First-principles data

At the LAK on r2SCAN geometries level, an O atom (bonded to 4 In; 2.59 Å from the defect) at interstitial H (charge -1; as a hydroxyl; nearest metals In at 2.5 Å, In at 2.6 Å, In at 2.7 Å, In at 2.9 Å and In at 3.0 Å) in amorphous In2O3 (remark: such values missed their lab check; a learned potential made the glass; it may ionize in a larger cell; metals trap two of the electrons, and in HSE06 such forms are almost never as stable as charge +1; the sign means little, as η is near 1) shows a quadrupole coupling C_Q of ¹⁷O of -0.98 MHz.
At the r2SCAN-D4//ωB97X-D3(BJ) level, the gas-phase protolysis Ti(N(CH3)2)2Cl2 + N2H4 → Ti(N(CH3)2)(NH2NH)Cl2 + HN(CH3)2 (remark: the same calculation in ωB97M-V missed its lab check on activation energies) shows an activation enthalpy at 298 K (from separated reactants, singlet path) of 12.0 kJ/mol.
According to rev-vdW-DF2, the reaction Ti(N(CH3)2)3(Cp)* → Ti(cyclo[CCHCHCHCH])(N(CH3)2)3* + H* on Si-terminated C54-TiSi2(111) precovered with 7.7 CH3 per nm² (1.82 nm² cell) (remark: this method missed its lab check on clean surfaces' barriers; the surface itself rearranges; an adsorbed state may be short-lived; the barrier may be too high, as the path starts above the reactants' lowest state; the layer rearranges into a higher form than its reference, and a lower one may exist) has an activation barrier from the adsorbed reactant of 2.84 eV.
At the BEEF-vdW on rev-vdW-DF2 geometries level, an ordered monolayer of the thiol C12H26S (R-SH → RS* + ½ H2, R = dodecyl) on bare (0001)-oriented rhenium surface (4.36 molecules per nm², 2 per cell) (remark: not checked against measurements) shows a reaction energy per molecule (from the uncoated surface and the gas, negative if favourable) of -2.42 eV and a work function of the uncoated surface of 5.24 eV.
According to r²SCAN, Y-doped InSb (F-43m, 4.5×10²⁰ cm⁻³, 3.12% of In sites substituted) (periodic array of neutral dopants, at the undoped r2SCAN+rVV10 lattice) (remark: not checked against measurements) has a mean linear lattice strain if the cell were freed of 0.220 %, a linear lattice strain per dopant density of 4.87 Å³ and a calculated change in the band gap from the dopants' lattice strain alone of -0.040 eV.
According to r2SCAN molecular dynamics, one impact of a neutral 25 eV Ar atom on β-Si3N4(0001) with 6.0 NH2 and 6.0 NH per nm², after 6.0 exchanges per nm² of NH2 for Cl (incident along the normal, aimed at a point 0.1 Å from the highest Si atom, on a line that passes 1.00 Å from Cl 1.7 Å above the top and 0.10 Å from Si 0.1 Å below the top, slab at 0 K, depths below the host's highest atom, negative above it) (remark: one trajectory, not a mean) has a depth of the projectile (at 37.6 fs) of -2.20 Å, a depth of the projectile (at 49.6 fs) of -1.81 Å, a depth of the projectile (at 112.5 fs) of -2.39 Å, a depth of the projectile (at 156 fs) of -3.52 Å, a depth of the projectile (at 177 fs) of -4.10 Å and a depth of the projectile (at 214.5 fs) of -5.20 Å.
According to r2SCAN on HSE06 geometries, an Al–H defect pair (Al$_\text{Zr}$–H$_\text{i}$) in HfZrO$_4$ (space group Pc, No. 7) (polar orthorhombic phase, Hf and Zr in alternate (001) planes, charge -1, spin 1/2, about C1 symmetry, nucleus: Hf with 7 O at 2.05 to 2.27 Å, 3.28 Å from the atom with the most spin) (remark: this charge is never the stable one) has a net spin on the atom (in its Voronoi cell) of 0.111 electrons.
At the PBEsol ΔSCF on r2SCAN+rVV10 geometries level, a surface Ge atom (bonded to 3 Ge, and to F of the adsorbate; 0.5 Å below the adsorbate-free surface's top heavy atom; one of 2 alike) beside the adsorbed product of the step WF5* → WF4* + F* (earlier: WF6 dissociates at its bond to F) on pristine p(2×2)-reconstructed Ge(100) with buckled dimers (coverage 0.78 per nm²) (remark: its lab check passed, but had no case like this; a 3p hole stands in for the 3d one; the product may have lower forms; less sure, as electrons probably drifted into a level that the hole pulls down) shows a core-level Ge 3d5/2 binding energy (from the vacuum level of the adsorbate-free surface, calibrated to one measured line) of 34.17 eV and a core-level Ge 3d5/2 binding-energy shift (relative to the substrate's own line) of 0.35 eV.
At the DD-PBE0 on HSE06 geometries level, Co on Y's site in cubic Y2O3 (space group Ia-3) (charge -2, spin 1, on the Y site with 6 O at a mean 2.28 Å, about C1 symmetry, nucleus: Co with 3 O at 2.01 to 2.09 Å, part of the defect and with the most spin) shows a net spin on the atom (in its Voronoi cell) of 2.137 electrons.
At the HSE06 level, a Hf–vacancy defect pair (Hf$_\text{Al}$–V$_\text{N}$) in AlN (charge +1, spin 1/2, about Cs symmetry, nucleus: Al with 4 N at 1.87 to 1.90 Å, 3.28 Å from the atom with the most spin, mean of 2 alike) (remark: the isotropic part lacks core polarization) shows an isotropic ²⁷Al hyperfine coupling a of 10.5 MHz and an axial ²⁷Al hyperfine coupling b (A∥ = a + 2b) of 0.90 MHz.
At the LDA level, monoclinic (P21/c) ZrO2 with Sc on 12.5% of the cation sites and W on 6.25% of the cation sites (stress-free, one quasi-random Zr26Sc4W2O64 cell) (remark: not checked against measurements) shows a shortest edge of the pseudocubic cell of 5.059 Å, a middle edge of the pseudocubic cell of 5.159 Å and a longest edge of the pseudocubic cell of 5.210 Å.
At the r2SCAN on r2SCAN+rVV10 geometries level, an isolated slab with 4 metal-atom layers built from bulk ferroelectric Pca21 HfO$_2$ in the (011) orientation (polar axis c, with 3 H2O taken up on each face and 1 × (H⁺ taken off on the positive face and H⁺ added on the negative face) per 37 Å² cell) (remark: not checked against measurements; the bare film is only metastable) shows an energy change from the bare film (per cell, taking up H2O, negative if favorable) of -9.450 eV.
According to HSE06-D3(BJ)//r2SCAN+rVV10, the etch step (*Ge)2(*GeH)Si(OH) + HF(g) + H2O(g) → (*Ge)2SiF(OH) + *GeH2 + H2O(g) (HF breaking the Si-Ge dimer bond, with H2O as the proton's relay) on dimerized Si$_{0.5}$Ge$_{0.5}$(100) with OH at the Si end and H at the Ge end of each dimer, on alternating sides of the row (at the Si that starts bonded to O at 1.66, Ge at 2.39, Ge at 2.39 and Ge at 2.46 Å, whose 2.46 Å bond breaks, 1.22 nm² cell) (remark: its k-points omit Γ, so the gap may be too wide; one random arrangement of the alloy) has a calculated gap of the thin slab with its surface states (before the step) of 1.89 eV, a highest occupied level of the slab (before the step, relative to vacuum) of -4.98 eV, a lowest unoccupied level of the slab (before the step, relative to vacuum) of -3.10 eV, a calculated gap of the thin slab with its surface states (after the step, with any gaseous product gone) of 1.91 eV, a highest occupied level of the slab (after the step, with any gaseous product gone, relative to vacuum) of -5.46 eV and a lowest unoccupied level of the slab (after the step, with any gaseous product gone, relative to vacuum) of -3.55 eV.
At the optB88-vdW//rev-vdW-DF2 level, the reaction Ru(Me-amd)2(CO)2* → Ru(Me-amd)(CO)2* + Me-amd* on Ru(0001) precovered with 7.5 O per nm² (1.59 nm² cell, Me-amd: N,N'-dimethylacetamidinate) (remark: the same calculation in rev-vdW-DF2 missed its lab check on clean surfaces' barriers; the barrier may be far too high, as the path may not begin at the reactant's lowest pose; the clean surface was searched harder than the layer; it binds differently on the clean surface) shows an energy of the transition state less that on the clean surface, both relative to the gas of 2.67 eV.
According to DD-PBE0 on HSE06 geometries, a P–Sc defect pair (P$_\text{Si}$–Sc$_\text{Si}$) in 4H-SiC (space group P6$_3$mc, No. 186) (4H polytype, charge +1, spin 1/2, on the quasi-cubic site of Si and the quasi-cubic site of Si, about C1 symmetry, nucleus: P with 4 C at 1.75 to 1.83 Å, part of the defect, 5.14 Å from the atom with the most spin) (remark: the isotropic part lacks core polarization) has an isotropic ³¹P hyperfine coupling a of 1.95 MHz and an axial ³¹P hyperfine coupling b (A∥ = a + 2b) of 0.31 MHz.
According to r²SCAN, the Co interstitial (Co$_\text{i}$) in InAl$_3$As$_4$ (space group P$\bar{4}$3m, No. 215) (an ordered alloy) (remark: a lower state may be missing) has a unpaired electrons (charge +2) of 3, a unpaired electrons (charge +1) of 2, a unpaired electrons (charge 0) of 1, a unpaired electrons (charge -1) of 0.0, a local moment on the Co atom (charge +2, in its PAW sphere) of 2.21 μB and a local moment on the Co atom (charge +1, in its PAW sphere) of 1.82 μB.
At the ωB97X-D3(BJ) level, the gas-phase abstraction Ti(CH3)2Cp2 + NH2 → Ti(CH2)(CH3)Cp2 + NH3 shows a C-H distance (reacting bond in the first reactant) of 1.10 Å, a C-H Mayer bond order (reacting bond in the first reactant) of 0.91, a Hirshfeld charge on the Ti in the first reactant of 0.34 e and a Hirshfeld charge on the C at the reaction site in the first reactant of -0.28 e.
According to r2SCAN ΔSCF on r2SCAN+rVV10 geometries, a C atom (in CHO2; bonded to H and 2 O) of reacted HCOOH (split into CHO2 (on Ga) and H (on O)) on hydroxyl-covered β-Ga$_2$O$_3$(010) slab with 5.8 terminal and 5.8 bridging OH per nm² of surface (coverage 0.73 per nm²) (remark: its lab check passed, but had no case like this; other products may be lower; less sure, as electrons probably drifted into a level that the hole pulls down) has a core-level C 1s binding energy (from the vacuum level of the adsorbate-free surface, calibrated to one measured line) of 293.78 eV.
According to rev-vdW-DF2//r2SCAN+rVV10, the etch step *AlCl2 + HCl(g) → *AlCl2-Cl + H (on 1 O) (HCl splitting its H-Cl bond; once the site has reacted with 2 HCl) on clean amorphous Al$_2$O$_3$ surface (at a site with one Al that starts bonded to O at 1.84, O at 1.87, O at 1.90, Cl at 2.12 and Cl at 2.39 Å, 1.11 nm² cell) (remark: not checked against measurements; one patch of a glass that a learned potential made) has an adsorption energy before reaction (negative if bound) of -0.77 eV and a reaction energy (from the separated reactants to the product) of -0.95 eV.
At the RPBE + harmonic transition-state theory on rescaled r2SCAN geometries and vibrations level, an additional F atom in a-Ta$_{50}$N$_{32}$O$_{18}$ (mean over cells, no tunneling) (remark: not checked against measurements; a site's energy may be too low, if the glass itself settled; a cell of the glass isn't fully settled; the settled glass's own saddles weren't calculated, which makes the barrier unsure; a most stable site has a host atom moved to another place, and a lower one may have been missed; for H in metallic glasses such barriers are mostly above the measured ones; a learned potential made the glass; may be off by several orders of magnitude) shows a log10 of the diffusivity in m²/s (25 °C) of -54.8, a log10 of the diffusivity in m²/s (100 °C) of -45.1 and a log10 of the diffusivity in m²/s (400 °C) of -28.0.
According to RPBE//r2SCAN+rVV10, the reaction GeH3SiH3(g) → GeH3* + SiH3* (dissociative adsorption) at the two atoms of one dimer (bare Si and bare Si) on otherwise saturated Cl/Si(001)-(2×1) surface (2.36 nm² cell) (remark: not checked against measurements) has an adsorption energy before reaction (negative if bound) of -0.08 eV and a reaction energy (from the separated reactants to the product) of -1.47 eV.
At the r2SCAN+rVV10 level, the reaction Si-N + H2 → Si-H + H-N of one molecule with one Si-N bond in amorphous Si$_{46}$N$_{32}$C$_{26}$H$_{28}$ (SiCN:H, [H] = 21 at.%) (at one 1.94 Å bond picked for a low transition state, with the attacked Si bonded to 2 N and 2 C, and the leaving N to 3 Si at angles of 103° and 144° to the bond, before the molecule comes) (remark: the glass is a bond-switching model) shows a Bader charge of the attacked Si of 2.79 e and a Bader charge of the leaving N of -2.25 e.
At the transition-state theory on r2SCAN+rVV10 level, a single chlorine atom on the (100) face of gold (remark: this method missed its lab check on barriers; only a scale, as the barrier is under 3 kT) shows a rate per path of hopping in the easiest direction (250 °C) of 1.5e+11 s⁻¹ and a rate per path of hopping in the easiest direction (400 °C) of 3e+11 s⁻¹.
At the LAK ΔSCF on r2SCAN geometries level, an O atom (neighbours In at 2.05 Å (which has 5 O), In at 2.10 Å (6 O), In at 2.11 Å (5 O); 2.69 Å from the defect) at interstitial H (charge -1; as H on metal; nearest metals In at 1.8 Å, In at 2.1 Å, Zn at 3.0 Å, In at 3.1 Å and In at 3.4 Å) in a-InGaZnO (In:Ga:Zn = 4:1:1) (remark: not checked against measurements; a learned potential made the glass; usually not the lowest form at this charge; without the cell's charged background, about 0.2 eV higher per unit of positive charge) shows a core-level O 1s binding-energy shift (relative to its element's mean in the defect-free film) of -0.24 eV.
At the HISS level, interstitial O near the interface of Al2O3 on Al0.25Ga0.75N(0001) (3.8 Å into the amorphous Al2O3 from interface 1, the Ga face, (0001), of Al0.25Ga0.75N against Al2O3, bonded to 2 Al + 1 O at charge 0, bonded to 3 Al at charge -2) (remark: one site in one model; the same calculation in HSE06 missed its lab check) shows a transition level above valence band of Al0.25Ga0.75N (0/-2) of 1.93 eV.
According to r2SCAN with a full core hole, the mean spectrum of 8 random O atoms in amorphous ternary oxide containing gallium and zinc in a mole ratio of 1 to 1 (defect-free, quenched sample 3, 1 eV broadening, energy scale calibrated to ZnO's measured peak) (remark: not checked against measurements; a learned potential made the glass) has a peak cross-section of the O K-edge absorption (the only peak) of 1.07 Mb.
At the HSE06 on r2SCAN geometries level, an O atom (bonded to 2 In, 1 Ga and 1 Zn; 3.08 Å from the defect) at an O vacancy (charge +2; the missing O was bonded to 2 In, 1 Ga and 1 Zn; nearest metals In at 2.3 Å, In at 2.3 Å, Ga at 2.3 Å, Zn at 2.4 Å and Ga at 3.6 Å) in a-InGaZnO (In:Ga:Zn = 3:2:1) (remark: such values missed their lab check; a learned potential made the glass; includes a lasting rearrangement of the glass) shows a quadrupole coupling C_Q of ¹⁷O of -3.19 MHz.
At the DD-PBE0 on HSE06 geometries level, a Hf–Li defect pair (Hf$_\text{Si}$–Li$_\text{i}$) in low quartz (SiO$_2$) (charge 0, spin 1/2, about C2 symmetry, nucleus: O with 2 Si at 1.62 to 1.63 Å, 3.49 Å from the atom with the most spin, mean of 2 alike) (remark: this charge is never the stable one) shows an isotropic ¹⁷O hyperfine coupling a of -4.29 MHz, an axial ¹⁷O hyperfine coupling b (A∥ = a + 2b) of -0.71 MHz, a quadrupole coupling eQVzz/h of ¹⁷O of -5.57 MHz and a net spin on the atom (in its Voronoi cell) of 0.010 electrons.
At the HISS level, an Al vacancy near the pseudomorphic Al$_{0.5}$Ga$_{0.5}$N/GaN(0001) interface (4.1 Å into the Al0.5Ga0.5N from interface 1, the Ga face, (0001), of GaN against Al0.5Ga0.5N, at a site bonded to 4 N) (remark: one site in one model; the defect moves or rebonds away from this site; not converged with the cell's size; the same calculation in HSE06 missed its lab check) shows an effective correlation energy U (charge +3) of 0.91 eV.
At the HSE06 on r2SCAN geometries level, an In atom (neighbours O at 2.07, 2.08, 2.15, 2.20 and 2.21 Å; nearest metal Zn at 2.97 Å; 7.35 Å from the defect) at an O vacancy holding one H (charge 0; as H on metal; the missing O was bonded to 2 Ga and 1 Zn; nearest metals Ga at 1.7 Å, Zn at 1.9 Å, Ga at 2.3 Å, Zn at 3.0 Å and In at 3.4 Å) in a-InGaZnO (In:Ga:Zn = 2:1:2) (remark: a learned potential made the glass; it may ionize in a larger cell; this form is never the stable one in HSE06) shows a net s spin on the atom (in its PAW sphere) of 0.002 electrons, a net p spin on the atom (in its PAW sphere) of 0.000 electrons and a net d spin on the atom (in its PAW sphere) of 0.000 electrons.
According to HSE06 on r2SCAN geometries, CdSe (space group P6$_3$mc, No. 186) (wurtzite structure, in tension along [10-10], other stresses relaxed) (remark: on a coarse k-mesh that may miss the band edges) has a band gap (at r2SCAN's highest stress) of 0.90 eV.
According to B3LYP-D4/C-PCM, the fourth transition state in the aqueous cleavage of the Si-N bond of Si(OSiH3)2(NH2)-NHSiH3 (a cluster model of silicon oxynitride) by HF with HCl (3 further explicit waters, etchant at 1 mol/L, its parts already together, associative path; at this point: Si-N breaks) has a Si-N distance (bond to the leaving group) of 3.322 Å and a magnitude of the imaginary frequency of 33 cm-1.